First-principles data

PBE+D3(BJ) gives a sheet of MoSeTe (space group Cm) (2 layers) (remark: doubtful) an EA of 3.46 eV.
optB88-vdW gives the (100) facet of WP2 (space group C2/m, #12) (slab thickness = 7.4 Å) (remark: doubtful: it includes the strain energy of another functional's geometry) a surface energy γ of 1.73 J/m².